DFT results

At the r²SCAN level, CaAl$_{2}$ThO$_{6}$ (No. 155) shows a computed E$_{g}$^dir of 5.33 eV.
According to r²SCAN, CaLaSi (No. 194) has a calculated density of 4.22 g/cc, an E$_{coh}$ per atom of 4.02 eV/atom and a D(E$_{F}$) of 0.616 per eV per atom.
At the VASP (PBEsol with hybrid band edges) level, GaP:Be (N_Be = 10^17 cm⁻³, T$_{growth}$ = 700 °C, anion share = 0.3) (remark: an upper limit) shows a base-10 logarithm of the compensating charge per cubic centimeter of 12.
According to r²SCAN, BaMo$_{4}$As$_{2}$ (No. 65) (remark: the magnetic order is undecided) has a magnetic moment of 0.0 μB/atom.
According to r²SCAN, LiMg$_{2}$F$_{5}$ (No. 11) has a magnetic moment of 0.0 μB/atom.
According to r²SCAN, α-protactinium has a ΔE$_{f}$ of 0.0 eV/atom.
At the r²SCAN level, MgAl$_{6}$SiC$_{4}$O$_{4}$ (No. 216) shows a magnetic moment of 0.0 μB/atom.
According to r²SCAN, Lu3Ta13Rh4 (P4/mmm) (no spin) has a calculated density of 15.23 g/cc, an E$_{coh}$ per atom of 7.27 eV/atom and a D(E$_{F}$) of 0.849 per eV per atom.
At the r2SCAN+rVV10 level, GeNbS(111) (No. 129) shows a work function of 4.1 eV.
At the PET-MAD level, half-Heusler TbNiSb(100) (No. 216) shows a machine learning force field (MLFF) energy of nondissociative CH$_{4}$ adsorption at MLFF-relaxed geometries of -0.32 eV and a CH$_{4}$ dissociation final-state energy E$_{FS}$ (adjacent fragments, ML potential energies and geometries) of -0.53 eV.
According to PET-MAD, CaMgSi2O6 (P-1) (temperature: 1200) has a max(α$_{a}$, α$_{b}$, α$_{c}$) − min(α$_{a}$, α$_{b}$, α$_{c}$) for 300–1200 K (MD, universal ML potential) of 3.6 ×10⁻⁶ K⁻¹.
At the r2SCAN+rVV10 level, AcNiGe (No. 129) shows a magnetic moment of 0.0 μB/atom.
According to r²SCAN, YTeF (No. 129) has a magnetic moment of 0.0 μB/atom.
According to HSE (25% exact exchange, 33% in cubic BN) defect energies in mass action, synthetic diamond (C) grown at 1700 °C and containing boron impurities at 10^20.1 per cm³ (remark: an upper limit) has a base-10 logarithm of the compensating charge per cubic centimeter of 12.
At the VASP (PBEsol with hybrid band edges) level, CuBr:Na (N_Na = 10^16.5 cm⁻³, T$_{growth}$ = 340 °C, anion share = 0.75) shows a log₁₀(p/cm⁻³) of 16.03, an acceptor energy level of 0.238 eV, a base-10 logarithm of the compensating charge per cubic centimeter of 19.99, a log₁₀ of the solubility C$_{sol}$ in cm⁻³ of 18.89 and a supersaturation expressed as a chemical potential difference of -0.291 eV.
According to r2SCAN+rVV10, ScPdSb(001) (No. 129) has a specific surface energy of 0.8 J/m^2.